Calculations on YPt6Ge [P4/mmm] with r2SCAN meta-GGA yield an imaginary part of the interband dielectric function at 0.5 eV of 21, an imaginary part of the interband dielectric function at 0.75 eV of 25, an imaginary part of the interband dielectric function at 1 eV of 29, an imaginary part of the interband dielectric function at 1.25 eV of 31, an imaginary part of the interband dielectric function at 1.5 eV of 36 and an imaginary part of the interband dielectric function at 2 eV of 27.